Calculations on lead diselenide (Pbcn, #60) with PBEsol yield a volume per atom of 29.7 Å^3/atom.

With PBEsol, we obtain for Hf$_2$N$_2$O (C2/m, #12) a volume per atom of 11.6 Å^3/atom.